According to HSE06, C_N in the TiN(001)–m-ZrO$_{2}$(010)–TiN(001) capacitor stack with 5.5 surplus O per nm² (in the electrode's outer plane at interface 1, at a site bonded to 5 Ti, 9.2×10¹³ per cm²) (remark: one site in one model; not checked against measurements) has a formation energy at the electrode's Fermi level (against graphite and N2 molecules) of 2.17 eV.
According to LAK, interstitial O in a TiN(001)/m-HfO$_{2}$(010)/TiN(001) stack with an excess of 7.5 O per nm² (9.9 Å from the electrode's outer plane at interface 2, in the monoclinic HfO2, 9.4×10¹³ per cm²) (remark: one site in one model; a lone defect's would differ; only one void was searched; not checked against measurements) has a formation energy at the electrode's Fermi level (against O2 molecules) of -0.11 eV.